FeCoPdNi intermetallic (No. 99) / PET-OMat-S (machine-learned potential) / lowest zone-center optical phonon frequency (negative if imaginary) 112.0 1/cm
AgBi2S3F (P21/m), (010) surface, 3.9 Å film / PBEsol / E_vac − E_CBM 3.93 eV
FePd2Ni5 intermetallic (No. 139), (100)-oriented surface, 7.3 Å film / HSE12s / net spin moment 1.04 Bohr magnetons per atom
Nb6WRh intermetallic (No. 139), (100)-oriented surface, 4.6 Å film / HSE12 / density of states within about 0.2 eV of the Fermi energy 0.800 states/eV per atom